DFT results

r2SCAN+rVV10 run on amorphous HfO2 with 6.7 OH per 100 Å² of surface, reaction C8H17S* + H2O → OctSH + OH* at a full inhibitor layer of 1-octanethiol (bound by OctSH + OH* → C8H17S* + H2O; 4.2 per nm²), 1.19 nm² cell (remark: one patch of a glass that a learned potential made) finished: partial charge of the reacting Hf atom at the transition state from Bader analysis = 2.56 e, partial charge of the reacting S atom at the transition state from Bader analysis = -0.43 e, partial charge of the reacting O atom at the transition state from Bader analysis = -1.23 e, partial charge of the reacting H atom at the transition state from Bader analysis = 0.34 e
r2SCAN+rVV10 run on pristine Ru(0001), reaction Hf(NMe2)4 → Hf(NMe2)3* + NMe2* (Hf(NMe2)4 = tetrakis(dimethylamido)hafnium) at a full inhibitor layer of pentanenitrile (bound by BuCN → C5H8N* + ½ H2; 2.5 per nm²), 1.57 nm² cell (remark: an unconfirmed saddle; the inhibitors move aside, over an unknown barrier) finished: partial charge of the reacting Hf atom at the transition state from Bader analysis = 2.36 e, partial charge of the reacting N atom at the transition state from Bader analysis = -1.17 e